Simulation summary

1. adsorbate-free Ru(0001), F atom (bonded to 3 Ru of the surface; one of 3 alike) of reacted ClF3 (split into Cl (on Ru) and 3 × F (on Ru)), adsorption density 0.99 nm⁻²: r2SCAN+rVV10 (remark: other products may be lower) shortest bond length F-Ru (to the surface) 2.22 Å, longest bond length F-Ru (to the surface) 2.28 Å, height above the adsorbate-free surface's top heavy atom 1.6 Å